Calculated properties

monoclinic Bi2LiNbO6 (#14) by DFT-HSE06 → mean distance d_avg of the 8 nearest atoms from the Bi site 2.539 Å